the gas-phase reaction Mo(OMe)6 → MoH(OMe)5 + HCHO was studied in ωB97M-V//PBE0-D3(BJ) (remark: not checked against measurements), where its ΔrH(298 K) equals 164.1 kJ/mol, its Gibbs free energy of reaction at 298 K and 1 bar equals 113 kJ/mol, its Gibbs free energy of reaction at 500 K and 1 bar equals 78 kJ/mol and its Gibbs free energy of reaction at 700 K and 1 bar equals 44 kJ/mol.
the gas-phase reaction WCl5 → WCl4 + Cl was studied in ωB97M(2)//PBE0-D3(BJ) (remark: spin-orbit coupling is treated only roughly), where its heat of reaction, ΔH, at 298 K equals 270.4 kJ/mol.